DFT results

## Hf2ZrTi2O10 [R3m]
PET-OMat-S (machine-learned potential) results
volume: 10.4 Å³/atom

## CdNiO$_2$ [Pmmm]
LAK results
volume: 11.8 Å³/atom

## YSc$_6$InN$_8$ [Cmmm], under biaxial strain of +1.5% in the (001) plane
PET-OMAD-S (machine-learned potential) results
volume: 12.0 Å³/atom

## ordered Ta$_{0.5}$Nb$_{0.5}$P [P3m1]
revPBE results
volume: 19.9 Å³/atom